First-principles data

YAG (YAG), vanadium replacing aluminum, site 16a, first coordination shell 6 × O, average site–O distance 1.92 Å / HSE06 / shortest V–O bond length, q = -1 2.10 Å / V dopant offset from the lattice site at q = -1 0.00 Å
tetragonal barium titanate in P4mm, vanadium replacing titanium / r2SCAN (remark: the perfect host is probably unstable at 0 K) / shortest V–O bond length, q = +1 1.74 Å / V dopant offset from the lattice site at q = +1 0.06 Å / shortest V–O bond length, q = 0 1.74 Å / V dopant offset from the lattice site at q = 0 0.01 Å / shortest V–O bond length, q = -1 1.94 Å / V dopant offset from the lattice site at q = -1 0.06 Å